First-principles data

## InGaAl2O6 in Cm
SevenNet-0 (machine-learned potential) results
remark: doubtful: it relaxed to a cell whose proportions differ from the given one's by over 8%
ΔE$_f$: -2.3 eV/atom

## Al1 Co3 Mn2 in No. 164
MACE-MPA-0 (machine-learned potential) results
ΔE$_f$: -0.3 eV/atom

## Mn2TaS4 in C2/m
PBEsol results
ΔE$_f$: -0.8 eV/atom

## Fr1 K1 Na1 Sb1 in No. 164
PET-MAD-S 1.6+D3(BJ) (machine-learned potential) results
ΔE$_f$: -0.6 eV/atom

## bismuth diselenide in No. 72
r2SCAN results
ΔE$_f$: -0.1 eV/atom

## ordered Mg$_{0.5}$Cd$_{0.5}$Se$_{0.25}$Te$_{0.75}$ in No. 38
PBEsol results
ΔE$_f$: -0.7 eV/atom

## PbSrAsBr in R3m
LDA results
ΔE$_f$: -1.2 eV/atom

## Ti2Co8Zn3InGa2 in I4/mmm
r2SCAN+rVV10 results
remark: doubtful: it includes the strain energy of another functional's geometry
ΔE$_f$: -0.2 eV/atom